Calculated properties

low-density a-InGaZnO4 (ρ = 5.24 g/cm³), O atom (bonded to 1 Ga and 2 Zn; 3.25 Å from the defect) at interstitial H (charge +1; as a hydroxyl; nearest metals Ga at 2.4 Å, Zn at 2.5 Å, Ga at 2.7 Å, Ga at 3.4 Å and Zn at 3.5 Å) by HSE06 on r2SCAN geometries (remark: such values missed their lab check; a learned potential made the glass) => ¹⁷O C_Q 5.26 MHz
amorphous indium gallium zinc oxide with an atomic ratio of In:Ga:Zn = 1:3:2, O atom (bonded to 1 Ga and 3 Zn; 3.46 Å from the defect) at interstitial H (charge -1; as a hydroxyl; nearest metals Ga at 2.4 Å, Zn at 2.6 Å, In at 2.9 Å, Zn at 3.0 Å and Zn at 3.0 Å) by LAK on r2SCAN geometries (remark: such values missed their lab check; a learned potential made the glass; metals trap two of the electrons, and in HSE06 such forms are almost never as stable as charge +1; includes a lasting rearrangement of the glass) => ¹⁷O C_Q 2.18 MHz
In-Zn-O in the amorphous phase (In:Zn at. ratio 1:5), O atom (bonded to 2 In and 3 Zn at 1.99 to 2.60 Å), non-defective cell, melt-quench realization 1 by r2SCAN (remark: such values missed their lab check; a learned potential made the glass; the sign means little, as η is near 1) => ¹⁷O C_Q -2.86 MHz, EFG tensor asymmetry 0.90
amorphous In-Ga-Zn oxide (In:Ga:Zn = 5:1:3), O atom (bonded to 3 In and 1 Zn; 3.03 Å from the defect) at an O vacancy holding one H (charge +1; as H on metal; the missing O was bonded to 2 In and 1 Zn; nearest metals In at 2.1 Å, In at 2.1 Å, Zn at 2.2 Å, In at 3.2 Å and Zn at 3.2 Å) by r2SCAN (remark: such values missed their lab check; a learned potential made the glass) => ¹⁷O C_Q -1.65 MHz, EFG tensor asymmetry 0.61
amorphous indium gallium zinc oxide with an atomic ratio of In:Ga:Zn = 2:2:1, O atom (bonded to 3 Ga at 1.84 to 1.99 Å), non-defective cell, melt-quench realization 5 by LAK on r2SCAN geometries (remark: such values missed their lab check; a learned potential made the glass) => ¹⁷O C_Q 4.99 MHz
amorphous Ga-Zn oxide (Ga:Zn = 1:1), O atom (bonded to 3 Ga at 1.85 to 1.89 Å) (the lower in coupling of 2 such), defect-free, quenched sample 1 by LAK on r2SCAN geometries (remark: such values missed their lab check; a learned potential made the glass) => ¹⁷O C_Q 3.78 MHz
amorphous Ga2O3 (a-Ga2O3), O atom (bonded to 3 Ga; 3.83 Å from the defect) at an O vacancy holding one H (charge +1; as H on metal; the missing O was bonded to 3 Ga; nearest metals Ga at 1.7 Å, Ga at 2.0 Å, Ga at 2.0 Å, Ga at 2.9 Å and Ga at 3.1 Å) by LAK on r2SCAN geometries (remark: such values missed their lab check; a learned potential made the glass) => ¹⁷O C_Q 4.41 MHz
amorphous indium gallium zinc oxide with an atomic ratio of In:Ga:Zn = 4:1:1, O atom (bonded to 1 In, 1 Ga and 2 Zn; to 1 In, 1 Ga and 1 Zn without the defect; 3.20 Å from the defect) at an O vacancy holding two H (charge +2; as one H on metal and a hydroxyl; the missing O was bonded to 3 In and 1 Ga; nearest metals In at 2.2 Å, In at 2.2 Å, In at 2.3 Å, Ga at 2.4 Å and In at 3.1 Å) by r2SCAN (remark: such values missed their lab check; a learned potential made the glass) => ¹⁷O C_Q -2.25 MHz, EFG tensor asymmetry 0.17
amorphous indium gallium zinc oxide with an atomic ratio of In:Ga:Zn = 10:1:1, O atom (bonded to 3 In and 1 Zn at 2.01 to 2.36 Å), non-defective cell, melt-quench realization 1 by HSE06 on r2SCAN geometries (remark: such values missed their lab check; a learned potential made the glass) => ¹⁷O C_Q -2.70 MHz
amorphous Ga-Zn oxide (Ga:Zn = 5:1), O atom (bonded to 3 Ga at 1.82 to 2.22 Å), defect-free, quenched sample 1 by LAK on r2SCAN geometries (remark: such values missed their lab check; a learned potential made the glass) => ¹⁷O C_Q 4.99 MHz
amorphous indium gallium zinc oxide with an atomic ratio of In:Ga:Zn = 1:2:1, O atom (bonded to 3 In; 2.90 Å from the defect) at an O vacancy holding two H (charge +2; as one H on metal and a hydroxyl; the missing O was bonded to 1 In, 2 Ga and 1 Zn; nearest metals Ga at 1.7 Å, Ga at 2.2 Å, In at 2.4 Å, Zn at 2.5 Å and Zn at 3.6 Å) by HSE06 on r2SCAN geometries (remark: such values missed their lab check; a learned potential made the glass) => ¹⁷O C_Q 5.83 MHz
amorphous In-Ga-Zn oxide (In:Ga:Zn = 4:2:3), O atom (bonded to 1 In, 1 Ga and 1 Zn; to 2 In, 1 Ga and 1 Zn without the defect; 2.70 Å from the defect) at an O vacancy holding one H (charge -1; as H on metal; the missing O was bonded to 2 In and 2 Zn; nearest metals In at 2.1 Å, Zn at 2.2 Å, Zn at 2.3 Å, In at 2.4 Å and In at 2.8 Å) by LAK on r2SCAN geometries (remark: such values missed their lab check; a learned potential made the glass; it may ionize in a larger cell; metals trap two of the electrons, and in HSE06 such forms are almost never as stable as charge +1) => ¹⁷O C_Q 4.67 MHz
amorphous indium gallium zinc oxide with an atomic ratio of In:Ga:Zn = 1:1:2, O atom (bonded to 1 In and 2 Ga; 2.88 Å from the defect) at an O vacancy (charge +2; the missing O was bonded to 2 Ga and 1 Zn; nearest metals Zn at 1.9 Å, Ga at 2.2 Å, Zn at 2.5 Å, Zn at 2.6 Å and Ga at 2.9 Å) by r2SCAN (remark: such values missed their lab check; a learned potential made the glass; includes a lasting rearrangement of the glass) => ¹⁷O C_Q 4.85 MHz, EFG tensor asymmetry 0.63
amorphous indium gallium zinc oxide with an atomic ratio of In:Ga:Zn = 2:1:2, O atom (bonded to 1 In and 2 Zn; 3.73 Å from the defect) at an O vacancy holding one H (charge -1; as H on metal; the missing O was bonded to 1 In, 1 Ga and 1 Zn; nearest metals Ga at 1.8 Å, Zn at 2.0 Å, In at 2.5 Å, Zn at 3.0 Å and Zn at 3.3 Å) by HSE06 on r2SCAN geometries (remark: such values missed their lab check; a learned potential made the glass; it may ionize in a larger cell; metals trap two of the electrons, and in HSE06 such forms are almost never as stable as charge +1; includes a lasting rearrangement of the glass) => ¹⁷O C_Q 4.38 MHz
amorphous indium gallium zinc oxide with an atomic ratio of In:Ga:Zn = 1:1:4, O atom (bonded to 1 Ga and 2 Zn at 1.82 to 1.92 Å), non-defective cell, melt-quench realization 4 by r2SCAN (remark: such values missed their lab check; a learned potential made the glass) => ¹⁷O C_Q 5.23 MHz, EFG tensor asymmetry 0.56
amorphous In-Ga-Zn oxide (In:Ga:Zn = 1:3:6), O atom (bonded to 1 In, 1 Ga and 1 Zn at 1.82 to 2.16 Å), defect-free, quenched sample 1 by r2SCAN with semicore states (remark: such values missed their lab check; a learned potential made the glass) => ¹⁷O C_Q 4.22 MHz